First-principles data

Task: estimate the HSE result for barium carbonate (#160) ((0001) in-plane biaxial strain of -0.5%).
Answer: theoretical smallest direct gap 6.435 eV, energy relative to the unstrained cell 0.300 meV/atom and mean in-plane stress, positive in tension -0.523 GPa

Q: What does HSE give for Y₂OsAgC (#123)?
A: The formation energy is -0.46 eV/atom.

Task: estimate the AM05 result for infinite-layer SrCuO₂.
Answer: resistivity times mean free path, ρλ (along c) 2129 10⁻¹⁶ Ω m²

Task: estimate the HSE result for Sr3In2SnGe (Imm2).
Answer: lowest optical phonon at the zone centre (negative if imaginary) 41.87 cm⁻¹

Task: estimate the GGA-PBEsol result for Rb₂PoCl₆ (#225).
Answer: lowest optical phonon at the zone centre (negative if imaginary) -27.52 cm⁻¹, mean electronic relative permittivity 3.306, long-wavelength refractive index (mean over directions) 1.818 and birefringence (extraordinary less ordinary index) 0.000

Q: What does r²SCAN give for NiAu₃ (#123) (ε_biax = -4.5% in the (001) plane, all other strains zero)?
A: The mean distance to the nearest neighbour is 2.623 Å, the shortest distance from Au to its first shell of neighbours is 2.566 Å and the longest distance from Au to its first shell of neighbours is 2.838 Å.

Task: estimate the r²SCAN result for barium bismuth oxyborate (#12).
Answer: lattice constant a 13.18 Å, lattice constant b 5.163 Å, lattice constant c 6.572 Å, density 6.377 g/cm³, mean distance to the nearest neighbour 1.770 Å and β of the conventional cell 101.2 °

Task: estimate the MS2 result for TaPdGe (#186).
Answer: density of states within about 0.2 eV of the Fermi level 0.629 states/eV per atom